First-principles data

[r2SCAN+rVV10] SiH2(NHtBu)2 adsorbed on α-quartz SiO2(0001) with 9.7 geminal silanols per nm², coverage 0.70 per nm², intact: Q_Bader(adsorbate), net = 0.11 e, adsorbate-induced shift of the vacuum level = -0.48 eV
[PBE0-D3(BJ)/SMD//B3LYP-D4] cleavage of the Si-N bond in SiH(OH)2-NHSiH3 (a Si3N4 model cluster) by aqueous F⁻, 3 further explicit waters, etchant at 1 mol/L, associative path (remark: this method missed its lab check; in ωB97M-V/SMD it lies below a neighboring minimum, so is no barrier from that side): relative Gibbs energy of TS3 (Si-N scission and H transfer, 25 °C, separated reactants = 0) = 47.8 kJ mol⁻¹